Task: estimate the r2SCAN+rVV10//rev-vdW-DF2 result for the step H2* + O* → OH* + H* on the (0001) facet of Ru (remark: not checked against measurements).
Answer: ΔE of reaction with adsorbates at infinite separation 0.04 eV

Task: estimate the optB88-vdW//rev-vdW-DF2 result for the reaction N2H4* + Br* → NH2NH* + HBr* on the Mo(110) surface (remark: not checked against measurements).
Answer: ΔE of reaction with adsorbates at infinite separation 1.31 eV